Compound, Case, Method, Remark, Al 2p3/2 CLS relative to the substrate component [eV], Initial-state term of ΔE_B(Al 2p3/2) relative to the substrate line [eV], Final-state term of ΔE_B(Al 2p3/2) relative to the substrate peak [eV]
a-Al2O3 (7.2 OH/nm²), "surface Al atom (bonded to 4 O, and to C of the adsorbate; 1.5 Å below the adsorbate-free surface's top heavy atom) beside reacted InMe3 (split into C2H6In (on O) and CH3 (on Al)), surface coverage 0.90 nm⁻²", r²SCAN ΔSCF on r²SCAN+rVV10 geometries, "its lab check passed, but had no case like this; one small patch, and a learned potential made the glass; the surface is metastable, as it has a lower form; other products may be lower", -0.15, -0.15, 0.00